LaNiO3 (lanthanum nickel oxide) (space group Imma, orthorhombic), shear strain of +2.25% between the [010] and [001] directions / HSE12s (remark: doubtful: the cell isn't fully relaxed) / density of states within about 0.2 eV of the Fermi level: 0.112 states/eV per atom / energy relative to the unstrained cell: 1.784 meV/atom / shear stress: 2.401 GPa
Rb3K2AgBiSb (space group R3m, rhombohedral) / DFT (PBEsol) (remark: doubtful) / mean electronic relative permittivity: 7.565 / long-wavelength refractive index (mean over directions): 2.750
ordered K0.5Rb0.5BiS2 (space group C2, monoclinic) / DFT (PBEsol) / formation energy: -0.76 eV per atom
Sr2AuAl7 (space group P-4m2) / DFT (r2SCAN) / density of states within about 0.2 eV of the Fermi level: 0.219 states/eV per atom